crystal	space group	theory	remark	formation energy referenced to the I4mm phases of HfTiN₂O and HfTiN₂S [meV/atom]
Hf₂N₄OSTi₂	Amm2, #38	SevenNet-0 (machine-learned potential)	doubtful: the cell and its end members may not have kept one structure	56.88